Formula & Symmetry & Case & Functional & Result \\
\hline
Ca$_{2}$Au & Cmce, No. 64 & +1% strain applied along the [100] axis & rev-vdW-DF2 & density of states N(E) averaged over approximately E$_{F}$ ± 0.2 eV 0.804 states/eV per atom \\
Zr$_{3}$Ni$_{2}$Ga & P4/mmm, No. 123 & - & AM05+SOC & density of states N(E) averaged over approximately E$_{F}$ ± 0.2 eV 0.873 states/eV per atom \\
Ti$_{4}$ZnInO$_{2}$ & P-6m2, No. 187 & -2.4% (10-10) biaxial strain & HISS & density of states N(E) averaged over approximately E$_{F}$ ± 0.2 eV 0.409 states/eV per atom; strain energy E$_{s}$ 15.77 meV per atom; average in-plane normal stress (+ tensile, − compressive) -7.890 GPa \\
Ti$_{3}$N$_{2}$ & R3m, No. 160 & keeping the Hf$_{3}$N$_{2}$ lattice & r2SCAN & density of states N(E) averaged over approximately E$_{F}$ ± 0.2 eV 0.751 states/eV per atom; Drude ħω_p (rms average over x, y and z) 2.344 eV; (ρλ)_avg over directions 19.56 10⁻¹⁶ Ω m² \\
V$_{5}$Al & Cmmm, No. 65 & - & PBEsol & density of states N(E) averaged over approximately E$_{F}$ ± 0.2 eV 0.982 states/eV per atom \\
TaNi$_{2}$ & P6/mmm, No. 191 & - & LAK & density of states N(E) averaged over approximately E$_{F}$ ± 0.2 eV 1.260 states/eV per atom; Fermi-surface average of v$_{F}$ 3.574 10⁵ m/s \\
Au$_{4}$Al$_{3}$ & I4/mmm, No. 139 & - & PBEsol & density of states N(E) averaged over approximately E$_{F}$ ± 0.2 eV 0.153 states/eV per atom \\
MnP-type PtGe & Pnma, No. 62 & -1.5% (100) biaxial strain & r2SCAN+SOC & density of states N(E) averaged over approximately E$_{F}$ ± 0.2 eV 0.234 states/eV per atom; strain energy E$_{s}$ 4.720 meV per atom; average in-plane normal stress (+ tensile, − compressive) -3.179 GPa \\
TiN & P-62m, No. 189 & - & HSE06 & density of states N(E) averaged over approximately E$_{F}$ ± 0.2 eV 0.562 states/eV per atom \\
FeRhAl$_{2}$ & P4/mmm, No. 123 & - & TPSS & density of states N(E) averaged over approximately E$_{F}$ ± 0.2 eV 0.655 states/eV per atom; Fermi-surface average of v$_{F}$ 3.295 10⁵ m/s; spin polarisation in the vicinity of the Fermi level -53.12 %; largest single-site spin moment (m$_{max}$) 0.351 Bohr magnetons \\
MgZnRh$_{2}$N$_{2}$ & P4/mmm, No. 123 & - & WC & density of states N(E) averaged over approximately E$_{F}$ ± 0.2 eV 0.698 states/eV per atom \\
PbGe5Si2 & P3m1 & - & PBEsol & density of states N(E) averaged over approximately E$_{F}$ ± 0.2 eV 0.139 states/eV per atom \\